DFT results

Calculations on orthorhombic Dy2PdGeO6 (Imma, orthorhombic) with DFT (r2SCAN) yield a formation enthalpy of -2.59 eV atom⁻¹. With DFT (r2SCAN), we obtain for Lu2TeO6 (P2/c) (no spin) a formation enthalpy of -2.73 eV atom⁻¹. Calculations on BiSb2S5 (P-1) with r2SCAN+rVV10 yield a formation enthalpy of -0.30 eV atom⁻¹. With DFT (r2SCAN), we obtain for rhombohedral Fe2Al5Ge3 (R-3m, rhombohedral) a formation enthalpy of 0.03 eV atom⁻¹. With r2SCAN+rVV10, we obtain for monoclinic Ta3Te5 (C2/m, monoclinic) a formation enthalpy of -0.41 eV atom⁻¹. Calculations on monoclinic NiHfSe4 (P2, monoclinic) (no spin) with r2SCAN+rVV10 yield a formation enthalpy of -0.89 eV atom⁻¹. With DFT (r2SCAN), we obtain for monoclinic CaAl2HfO6 (C2/c, monoclinic) a formation enthalpy of -3.48 eV atom⁻¹. Calculations on monoclinic Zr2S5 (P21/m, monoclinic) with r2SCAN+rVV10 yield a formation enthalpy of -1.59 eV atom⁻¹. With r2SCAN+U+rVV10, we obtain for monoclinic SnMo2O6 (C2/c, monoclinic) a formation enthalpy of -1.85 eV atom⁻¹. Calculations on tetragonal Pt3RhO5 (P42/m, tetragonal) with r2SCAN+rVV10 yield a formation enthalpy of -0.62 eV atom⁻¹. Calculations on CaMnAl2O6 (P21/c) with r2SCAN+U yield a formation enthalpy of -2.96 eV atom⁻¹. With r2SCAN+rVV10, we obtain for trigonal Ga2CrTe4 (P-3m1, trigonal) a formation enthalpy of -0.38 eV atom⁻¹. Calculations on Rb2BeC17 (P-62m) with r2SCAN+rVV10 yield a formation enthalpy of 0.09 eV atom⁻¹. Calculations on Ti2C (Pn-3m) with DFT (r2SCAN) yield a formation enthalpy of 0.15 eV atom⁻¹. With r2SCAN+rVV10, we obtain for YBiO (P4/nmm) a formation enthalpy of -2.45 eV atom⁻¹. With DFT (r2SCAN), we obtain for orthorhombic CrRu6Ga4Al (Immm, orthorhombic) a formation enthalpy of -0.36 eV atom⁻¹.